DFT results

At the r²SCAN-D4//ωB97X-D3(BJ) level, the gas-phase dissociative electron attachment e⁻ + Ti(OEt)3 → Ti(OEt)2⁻ + OEt (remark: not checked against measurements; a structure keeps a stray imaginary mode) shows a thermochemical threshold energy at 0 K of 4.19 eV.

According to r2SCAN meta-GGA, a Ga atom (bonded to 4 O at 1.80 to 1.93 Å) in amorphous InGaZnO4 of low density (5.24 g/cm³) (defect-free, quenched sample 4) (remark: such values missed their lab check; a learned potential made the glass) has a quadrupole coupling C_Q of ⁷¹Ga of 24.8 MHz and a field-gradient asymmetry η of 0.25.

According to ωB97M-V//r²SCAN+rVV10, the reaction O-H* + Ru(EtCp)(dmpd) → O-Ru(EtCp)* + Hdmpd (Ru(EtCp)(dmpd) = (2,4-dimethylpentadienyl)(ethylcyclopentadienyl)ruthenium) at a full inhibitor layer of (dimethylamino)trimethylsilane (bound by SiMe3(NMe2) + H* → SiC3H9* + C2H7N; 2.8 per nm²), less one molecule per cell, on amorphous SiO<sub>2</sub> with 4.1 OH/nm² (in-plane cell area 1.45 nm²) (remark: not checked against measurements; one patch of a glass that a learned potential made; the slab has a lower form; the top may be a constrained point on the way into the layer) has a transition-state energy (relative to the separated reactants) of 0.88 eV and a shift of the transition-state energy by the inhibitor (inhibited less uninhibited surface, each at its best site) of 1.33 eV.

At the B3LYP-D4/C-PCM level, the third transition state in the aqueous cleavage of the Si-O bond of Si(OH)3-OB(OH)3⁻ (a cluster model of borosilicate glass) by F⁻ (3 further explicit waters, etchant at 1 mol/L, associative path; at this point: Si-O breaks) (remark: continuum solvation is poor at so high a charge) shows a Si-O distance (bond to the leaving group) of 2.189 Å and a magnitude of the imaginary frequency of 132 cm-1.